HfO2 [Pca21], Al on Hf's site next to Y on Hf's site, charge -1, spin 1/2, about C1 symmetry, nucleus: Hf with 7 O at 2.06 to 2.30 Å, 3.58 Å from the atom with the most spin | PBEsol on HSE06 geometries (remark: this charge is never the stable one; the electron may be partly the host's own) | net spin on the atom (in its Voronoi cell): -0.001 electrons
alpha-cristobalite SiO₂ (101) surface carrying 4.9 × 10¹⁴ single silanols/cm², band of the C-C stretch of CH bonded to two C and Ru (the lower in wavenumber of 2 such; one mode per cell) at the reacting site before the step O-Ru(C5H5)(CO)2* + H2O → O-Ru(OH)(CO)2* + CpH (earlier: RuCpEt(CO)2 binds at O-H and loses Et as C2H6), simulation cell of 1.6 nm² | PBEsol (remark: not checked against measurements) | infrared intensity (per cell, field normal to the surface): 2.3 km/mol
unsaturated bond on a Ge atom bonded to three other Ge atoms, close to the interface of GeO₂ on Ge(111), 1.0 Å into the Ge from interface 1, total charge 0, reaction: Ge• + H2 → Ge-H + H | HISS + transition-state theory with a kT/h prefactor (remark: one path at one site in one model; the released atom ends up bonded, not free; may include a change elsewhere in the stack; not checked against measurements) | log10 of the zero-point-corrected reverse rate per second (at 125 °C): -0.8 | log10 of the zero-point-corrected reverse rate per second (at 400 °C): 5.1
hydroxylated (0001) surface of wurtzite-type ZnO, bearing 5.6 bridging OH groups per square nanometre, reaction O-InMe(dmp)* + H2O → O-In(OH)(dmp)* + CH4 (co-reactant's ligand exchange; following O-H* + InMe2(dmp) → O-InMe(dmp)* + CH4; the grafted In is bonded to one O and one OH of the surface; dmp = 3-dimethylaminopropyl), surface supercell of 1.08 nm² | ωB97M-V//r2SCAN+rVV10 (remark: r2SCAN+rVV10 missed its lab check on barriers; a higher saddle may lie on the way; other bonds change too; the polar slab has an unscreened field; the reference surface relaxed to a lower form) | activation barrier (from the adsorbed state): 1.61 eV | transition-state energy (relative to the separated reactants): 0.61 eV | reverse barrier (from the adsorbed products): 1.22 eV | overall barrier (largest rise from any state to a later one, desorption included): 1.61 eV
dissociation of adsorbed SiCl₃F into adsorbed SiCl₃ and adsorbed F on the Si-terminated (021) surface of ZrSi₂ (c < a < b setting) | harmonic transition-state theory on optB88-vdW//rev-vdW-DF2 (remark: the same calculation in rev-vdW-DF2 missed its lab check on barriers; a lower path, on which other bonds change too, may exist; DFT didn't follow the whole path) | log10 of the forward rate constant in s⁻¹ (200 °C): 5.2 | log10 of the forward rate constant in s⁻¹ (300 °C): 6.4 | log10 of the forward rate constant in s⁻¹ (400 °C): 7.3 | log10 of the backward rate constant in s⁻¹ (300 °C, per site at unit coverages): -1.8 | log10 of the reaction probability per collision from the gas (300 °C): -6.0
Sb on W's site in amorphous WSi2, mean over sites | r²SCAN (remark: not checked against measurements; a learned potential made the glass; some hops differ from the host atom's; sites were chosen for an easy hop of the host's atom) | binding energy to a neighbouring W vacancy (positive if they attract): 1.10 eV | activation energy of the vacancy hop relative to W's own (barrier difference less binding): -2.22 eV
Si(100)-(2×1), with one F on each dimer atom, Cl atom (bonded to Ta; Cl-Ta 2.37 Å; one of 4 alike) of intact adsorbed TaCl5, coverage 0.85 per nm² | r2SCAN ΔSCF on r2SCAN+rVV10 geometries (remark: not checked against measurements) | core-level Cl 2p3/2 binding-energy shift (relative to Cl bonded to Ta in gaseous TaCl5, a mean over 5 such atoms): -1.23 eV | initial-state part of the Cl 2p3/2 shift (relative to Cl bonded to Ta in gaseous TaCl5, a mean over 5 such atoms): 0.29 eV | final-state (screening) part of the Cl 2p3/2 shift (relative to Cl bonded to Ta in gaseous TaCl5, a mean over 5 such atoms): -1.52 eV
zinc-blende ZnS [F-43m], N on S's site, with the pure elements as reservoirs | HSE06 (remark: a lower state may be missing; not checked against measurements) | formation energy with Fermi level in mid gap: 2.71 eV | most stable charge with Fermi level in mid gap: -1 e | formation energy with Fermi level at valence band top (charge +2): 3.91 eV | formation energy with Fermi level at valence band top (charge -1): 4.40 eV
amorphous indium gallium zinc oxide with an atomic ratio of In:Ga:Zn = 1:1:2, Ga atom (bonded to 4 O; 3.51 Å from the defect) at an O vacancy (charge 0; the missing O was bonded to 2 Ga and 1 Zn; nearest metals Zn at 1.5 Å, Ga at 1.8 Å, Ga at 2.1 Å, Zn at 3.1 Å and Zn at 3.3 Å) | r²SCAN (remark: such values missed their lab check; a learned potential made the glass; includes a lasting rearrangement of the glass) | quadrupole coupling C_Q of ⁷¹Ga: -21.6 MHz | field-gradient asymmetry η: 0.47
reaction Ti(CH3)Cl3(g) → 1/4 TiC(s) + 3/4 TiCl4(g) + 3/4 CH4(g) | optB88-vdW//rev-vdW-DF2 (remark: this method missed its lab check, putting depositions too far uphill) | electronic reaction energy: -0.85 eV | reaction free energy with each gas at 1 bar (200 °C): -0.99 eV | reaction free energy with each gas at 1 bar (300 °C): -1.02 eV | reaction free energy with each gas at 1 bar (400 °C): -1.05 eV
cubic Y₂O₃, Cu replacing Y, Y site type: 6 × O at mean 2.28 Å, spin polarization 2 μB at q = 0 and 1 μB at q = -1, metastable minimum used for q = 0 | r²SCAN (remark: the host also self-traps holes; such energies were too low in their lab check) | vertical emission energy if radiative (hole capture at charge -1): 0.13 eV | vertical photoionization energy (hole release from charge 0): 2.31 eV
S-substituted GaSb (F-43m, Sb-site dopant fraction 6.25%, dopant concentration 1.1×10²¹ cm⁻³), periodic dopant array, charge state q = 0, cell fixed to the undoped r2SCAN+rVV10 lattice, no SOC | LAK on r2SCAN geometries (remark: not checked against measurements; the band is ill-defined at some k-points; the Fermi level is uncertain; the sampled k-points may miss some valleys) | Fermi level above the conduction band edge: 0.774 eV
shorted MFM stack of RuAl(110)/o-Hf₀.₅Zr₀.₅O₂(001) (Pca21)/RuAl(110), 8 cation planes thick, ordered alloy, CsCl-type RuAl strained to fit the film, abrupt single-domain model, polarization counted from cubic fluorite, with 1/2 O removed for each outermost cation at its top interface | PBEsol on r2SCAN+rVV10 geometries (remark: not checked against measurements; such voltages were far off in lab checks, mostly with the wrong sign) | built-in voltage (top electron barrier minus bottom, at zero displacement field): -0.19 V
TiSi [Pnma], vacancy-mediated Be diffusion, on the Si site, paired with a V_Si, axes b < c < a | RPBE on r2SCAN geometries (remark: not checked against measurements) | solute-vacancy binding energy (positive if they attract): -0.07 eV
TiO2 [I41/amd], (110) surface, anatase structure, 16.0 Å slab, relaxed in the 1×1 cell, cut between atomic planes 1.34 Å apart, with Ti and O outermost on both sides, for the O atom 1.27 Å below the outermost atom | r²SCAN (remark: may depend on the slab's thickness; the clean faces are a reconstruction, which may need heat to form) | outward displacement from the bulk site: -0.06 Å | lateral displacement from the bulk site: 0.39 Å | Bader charge: -1.20 e | shortest O-Ti distance: 1.849 Å
amorphous indium gallium zinc oxide with an atomic ratio of In:Ga:Zn = 5:1:6, O atom (bonded to 2 In, 1 Ga and 1 Zn; 2.84 Å from the defect) at an O vacancy with one H 3.2 Å away (charge -1; as H on metal; the missing O was bonded to 1 In, 1 Ga and 1 Zn; the metals nearest to the vacant site are In at 1.7 Å, In at 2.0 Å, In at 2.3 Å, Zn at 2.3 Å and Zn at 3.7 Å) | HSE06 on r2SCAN geometries (remark: such values missed their lab check; a learned potential made the glass; the structure isn't a minimum in HSE06; metals trap two of the electrons, and in HSE06 such forms are almost never as stable as charge +1) | quadrupole coupling C_Q of ¹⁷O: 3.30 MHz